KIrSe2 in P-3m1 by GAM => lowest optical phonon frequency at Γ (imaginary shown as negative) 88.28 cm⁻¹
K2TiRuC6 in Fm-3m, cubic by WC => density of states within about 0.2 eV of the Fermi energy 0.472 states/eV per atom
In3Al2N3As2 in R3m, rhombohedral by r2SCAN meta-GGA => volume per atom 18.0 Å3/atom
RbVCl3 in P63/mmc, hexagonal by DFT-LDA (remark: not the ground state) => magnetic moment 0.48 Bohr magnetons per atom